Calculated properties

With SevenNet-l3i5 (machine-learned potential), we obtain for Ni3Cu3Sn2 (R-3m) an enthalpy of formation of -0.08 eV/atom. With DFT-r2SCAN, we obtain for NbW2MoSi8 (Cmmm) (-1.5% biaxial strain in the (100) plane) a V/N of 13.3 A^3/atom.